crystal & space group & functional & phonon cut-off frequency ν_max [cm-1] & highest zone-center longitudinal optical phonon frequency [cm-1] & mean phonon frequency [cm-1] & Debye temperature ΘD based on the mean phonon frequency ⟨ω⟩ [K] & largest gap in the vibrational density of states (VDOS) [cm-1] & zero-point energy (ZPE) [meV/atom] \\
\hline
rhombohedral LaKO2 & R-3m, rhombohedral & r²SCAN & 490 & 490 & 215 & 412 & 0 & 40.0 \\
cubic RuFeHfGe & F-43m, cubic & r²SCAN & 285 & 275 & 188 & 361 & 0 & 35.0 \\
monoclinic SnMnLi2S4 & Pc, monoclinic & r²SCAN & 407 & 407 & 233 & 448 & 33 & 43.4 \\
monoclinic InYBr6 & C2, monoclinic & r2SCAN+rVV10 & 237 & 237 & 112 & 215 & 14 & 20.9 \\